Computed values

r2SCAN + Boltzmann transport predicts that fcc Cu(110) with one adsorbed Al atom per cell (108 Å² surface cell) (remark: this method missed its lab check) has a diffusivity of surface scattering, 1 - p (0 if perfectly specular) of 0.344, a surface-scattering contribution to the resistivity–thickness product per surface, thick-film limit, averaged over current directions of 4.52 μΩ cm nm, a surface-scattering contribution to the resistivity–thickness product per surface, thick-film limit, current along [1-10] of 3.60 μΩ cm nm, a surface-scattering contribution to the resistivity–thickness product per surface, thick-film limit, current along [001] of 5.45 μΩ cm nm, a diffuse electron scattering cross section per defect of 25.4 Å² and a resistivity-thickness product increment from surface defects, per unit areal density (1 nm⁻²), referenced to the clean surface of 3.34 μΩ cm nm.

PBEsol + Boltzmann transport predicts that Mo-terminated A15 Mo3Al(110) with a flat, clean surface (cut with its top layer 0.87 Å above the next (Mo) layer, termination variant 1, primitive surface cell) (remark: the same calculation in r2SCAN missed its lab check on pure metals) has a diffusivity of surface scattering, 1 - p (0 if perfectly specular) of 0.220, a surface-scattering contribution to the resistivity–thickness product per surface, thick-film limit, averaged over current directions of 5.20 μΩ cm nm, a surface-scattering contribution to the resistivity–thickness product per surface, thick-film limit, current along [001] of 4.50 μΩ cm nm, a surface-scattering contribution to the resistivity–thickness product per surface, thick-film limit, current along [1-10] of 5.91 μΩ cm nm, an unrelaxed 1 − p, with p the Fuchs specularity parameter (0 for specular reflection) of 0.214 and a resistivity increase due to surface scattering times film thickness, per surface, for thick films with specularity set to zero of 23.60 μΩ cm nm.